When rhombohedral In2Al5Sb4As3 (R3m, rhombohedral) is calculated with r2SCAN+SOC, the enthalpy of formation is -0.35 eV/atom.